Simulation summary

Calculations on ZnS [Pa-3] with HSE yield a theoretical least direct gap of 2.37 eV. As measured, ZnS (zincblende, F-43m) has a band gap of 3.8 eV (direct).
With HSE, we obtain for AgCu2AsS4 [Pmn21] a theoretical least direct gap of 1.55 eV, a theoretical band gap with spin-orbit coupling of 1.54 eV, a density of 4.59 g/cm³ and an energy above competing phases of -1 meV/atom.
With r²SCAN, we obtain for Cu2 O5 Pd1 Pt2 [Cccm, orthorhombic] a theoretical least direct gap of 0.88 eV.
Calculations on CdZn2Sn3N6 [Pna21] with HSE yield a theoretical least direct gap of 1.15 eV and a theoretical band gap with spin-orbit coupling of 1.15 eV.